r2SCAN+rVV10 run on amorphous Sb0.27Se0.73 (remark: a learned potential made the glass) finished: CN_avg = 2.41, energy of formation = -0.0818 eV/atom